Calculated properties

Q: What does vdW-DF2 give for Cr(CO)6 adsorbed on bare Rh(111) (coverage 1.01 per nm², intact) (remark: the same calculation in r2SCAN+rVV10 missed its lab check; at best metastable, as a reacted form is lower in r2SCAN+rVV10)?
A: The adsorption energy (negative if bound) is -0.39 eV.

Q: What does RPBE-D3(0) on r²SCAN+rVV10 geometries give for one CO2 molecule on free-standing monolayer h-BN with a ten-atom hole (two fused rings) whose 8 rim atoms each carry one H (the relaxed defect's two sides differ, and one is called the upper) (remark: r2SCAN+rVV10 missed its lab check on the few such cases measured)?
A: The adsorption energy (in its physisorption well on the upper side, negative if bound) is -0.238 eV.

Task: estimate the B2GP-PLYP-D3(BJ)//ωB97X-D3(BJ) result for the gas-phase ion-pair formation e⁻ + RhCp(CO) → RhCp⁻ + CO⁺ + e⁻ (remark: not checked against measurements; a ground state's spin is unsure).
Answer: 0 K thermochemical limit for the reaction 15.69 eV

Q: What does B2GP-PLYP-D3(BJ)//ωB97X-D3(BJ) give for gaseous CF2BrCF2Br (name: 1,2-dibromotetrafluoroethane) (remark: not checked against measurements)?
A: The adiabatic EA is 1.28 eV and the vertical detachment energy (VDE) of the anion is 2.96 eV.

Q: What does DD-PBE0 give for one F atom replacing one O atom in amorphous In-Ga oxide (In:Ga atomic ratio 3:1) (avg. over sites) (remark: a learned potential made the glass; not checked against measurements; some sites trap no further electrons; some of its traps are shallow in r2SCAN, and may ionise in a larger cell)?
A: The trap depth E$_c$ − E$_t$ (-1/+1) is -0.99 eV.

Q: What does DFT-r2SCAN give for wurtzite AlN alloyed with Mg and Ta at 16.7% and 8.33% of the cation sites, respectively (no applied stress, one SQS realization with cell contents Al$_{36}$Mg$_8$Ta$_4$N$_{48}$, uniformly poled (one domain)) (remark: the same calculation in r2SCAN+rVV10 missed its lab check)?
A: The d33 piezoelectric coefficient is 8.6 pm/V, the d31 piezoelectric coefficient is -3.2 pm/V, the d15 piezoelectric coefficient is -2.5 pm/V and the effective d33,f of a film clamped by its substrate, along c is 6.12 pm/V.

Task: estimate the r²SCAN on HSE06 geometries result for C on Al's site next to a vacancy of Al in α-Al2O3 in R-3c (charge +3, spin 5/2, about C1 symmetry, nucleus: Al with 6 O at 1.83 to 2.00 Å, 1.98 Å from the atom with the most spin).
Answer: ²⁷Al quadrupolar coupling constant 5.10 MHz and spin density integrated over the atom's Voronoi cell -0.016 electrons

Q: What does DD-r²SCAN give for Ru in an interstitial position in monoclinic HfO$_2$ (lowest-energy configuration for each charge state) (remark: the spin is unsure; the supercell may bias an open shell's anisotropy; not checked against measurements)?
A: The lowest principal value of the force dipole tensor at defect charge q = +2, Fermi level at the top of the valence band (positive when it dilates the crystal) is 4.2 eV, the median eigenvalue of P$_{ij}$ for q = +2 and E$_F$ = E$_v$ (positive = lattice expansion) is 13.8 eV and the largest elastic dipole eigenvalue at charge +2, Fermi energy at the valence-band maximum (positive if the lattice expands) is 19.3 eV.

Task: estimate the RPBE result for O at the bcc Mo Σ9 (221)[1-10] symmetric tilt GB (1 solute atom per 0.89 nm²) (remark: only its sign in r2SCAN was checked against measurements).
Answer: Rice-Wang change in cleavage work per impurity atom (negative when embrittling), impurity at its minimum-energy site on either cleaved surface -1.34 eV

Task: estimate the rev-vdW-DF2 result for the reaction Al(CH3)3Cl* → Al(CH3)3* + Cl* on Al/Ir-terminated IrAl(110) (remark: further bonds break past the saddle).
Answer: Al-Cl bond length in the transition state (breaking bond) 2.74 angstrom, absolute value of the transition-state imaginary frequency, frozen slab 30 cm⁻¹, q$_{Bader}$(ads) at the TS -0.35 e and zero-point energy contribution to the forward activation barrier -0.02 eV

Q: What does rev-vdW-DF2 give for Al(C2H5)3* + TiI4* -> Al(C2H5)3I* + TiI3* on γ-TiAl(110) with Al termination (remark: this method puts whole depositions too far uphill; an adsorbed state has a lower form, perhaps behind a barrier)?
A: The energy of reaction with all species adsorbed separately is -1.26 eV.

Task: estimate the ωB97M-V/SMD//B3LYP-D4 result for the SiH(GeH$_3$)$_2$-GeH$_3$ cluster model of SiGe at the first transition state of silicon–germanium bond scission by HF$_2$⁻ in water (3 further explicit waters, etchant at 1 mol/L, associative path; at this point: Si-F forms and 2 H transfers).
Answer: Wiberg bond index (WBI) for the Si-Ge bond to the departing group 0.98, intrinsic atomic orbital partial charge on the central silicon atom 0.35 e, IAO partial charge of the leaving germanium atom 0.21 e and Wiberg bond order of the Si–F bond being formed 0.17